Computed values

Formula  Space group  Case  Theory  Remark  Result
Zr2Al3  Fdd2  -  r2SCAN-L  -  density of states within about 0.4 eV of the Fermi level 0.573 states/eV per atom
MgSc2Pd3  P4/mmm  (110) surface, 9.3 Å film  optB88-vdW  -  work function 4.0 eV
(110)-oriented CaPtZn3 surface  Cmcm  15.4-Å-thick slab  HSE  -  computed band gap 0.0 eV
Mo4Mn5CrFe2  C2/m  -  r²SCAN  doubtful: the cell and its end members may not have kept one structure  energy of mixing from Mo2Cr3Fe and Mo2Mn3Fe in the R-3m structure 49.88 meV/atom
HfPdSi  Pnma  silicon-site bismuth, 1/8 substitution  HSE  -  computed gap between filled and empty levels 0.000 eV
(11-20)-oriented Co3AgCu2 surface  P3m1  6.4-Å-thick slab  GGA-PBEsol  -  work function 4.5 eV
Al5N3As2  C2  -  HSE  -  hole mass (harmonic mean over directions) 1.207 m_e
Nb5Ru6Pt  Immm  -  r²SCAN  -  formation energy -0.3 eV/atom